Crystal, Space group, Case, Method, Result
CrFeP(210) slab, Pnma, slab: large, RPBE, RPBE adsorption energy of H -0.745 eV
FeCo₅Ga₄(105) slab, P4/mmm, -, r2SCAN meta-GGA, work function 4.67 eV
Cu₂SiTe₃, Cc, -, HSE06 hybrid DFT, valence band complexity factor Nv*K* from HSE06 1.3; hole mass mh along the lowest-mass direction with the HSE06 hybrid functional 0.12 m_0; largest principal hole effective mass (HSE06) 0.79 m_0; min[E_VB1(k) − E_VB2(k)] for the top two valence bands near the VBM (HSE06) 0.09 eV; assured valence-band Fermi surface complexity factor Nv*K* from HSE06 1.3; assured HSE06 hole DOS effective mass 0.32 m_0
Rb₄BeP₂, R3̄m, -, r²SCAN+rVV10, atomic volume 35.4 Å3/atom